Al at the Σ11 (113)[1$\bar{1}$0] STGB in bcc Mo, substituted for the most compressed Mo atom, one solute atom per 0.99 nm² of grain boundary / r2SCAN (remark: this method missed its lab check) / segregation energy from a substitutional site in bulk Mo (negative if bound): -0.47 eV